Calculated properties

compound	theory	remark	result
dissociation of adsorbed C₂H₂ into adsorbed CHC and H on Ru(101̄5)	r²SCAN+rVV10//rev-vdW-DF2	the same calculation in rev-vdW-DF2 missed its lab check	activation barrier from the adsorbed reactant 0.14 eV; energy of the transition state relative to the gas-phase reactant -3.50 eV
reaction MoCpCl* → MoCl* + (Cp)* on Mo(110)	rev-vdW-DF2	this method missed its lab check	activation barrier from the adsorbed reactant 0.46 eV